DFT results

| Compound | Space group | Theory | Result |
|---|---|---|---|
| Cs3CeCu2Cl9 | P-3m1 | r2SCAN+rVV10 | mean atomic volume 27.2 Å3/atom |
| CuAlSnSe4 | I-4 | r2SCAN+rVV10 shifted to the HSE06 gap | RI (long-wavelength limit) 2.78; high-frequency dielectric constant 7.72; refractive index at a wavelength of 589 nm 3.32; birefringence in the long-wavelength limit 0.007; birefringence (λ = 589 nm) 0.077; direct absorption edge (α = 1 μm⁻¹) 1.67 eV |
| La2MgWO6 | P-1 | r2SCAN+U | elastic tensor component C24 -10.2 GPa; elastic tensor component C25 -9.4 GPa; elastic tensor component C26 -5.9 GPa; elastic tensor component C34 -29.2 GPa; elastic tensor component C35 -12.7 GPa; elastic tensor component C36 2.2 GPa |
| Li3Ni3Sn2 | R3m | r²SCAN | electronic density of states at the Fermi level N(EF) 0.42 per eV per atom |